Computed values

Task: estimate the r2SCAN+rVV10 result for Nb2WMoCo8 (space group P3m1) (remark: doubtful: a missing or small moment may come from starting with too little spin, or none).
Answer: N(E) within ~0.4 eV of EF 1.431 states/eV per atom